Computed values

Within rev-vdW-DF2, AlI3 adsorbed on Al-terminated γ-TiAl(110) precovered with 3.7 CH3CH(CH3)O per nm² (cell cross-section 1.37 nm^2) (remark: the surface itself rearranges; the layer rearranges into a higher form than its reference, and a lower one may exist; it may split as it lands; the search may have missed a lower arrangement of the layer) is found to have a shortest interfacial Al–Ti bond, adsorbate Al to surface Ti of 2.66 Å, a shortest Al-Al bond length at the adsorbate/surface interface of 2.88 Å, a shortest interfacial I–Al bond, adsorbate I to surface Al of 2.80 Å and a d_max(Al-I) within the adsorbate of 2.80 Å.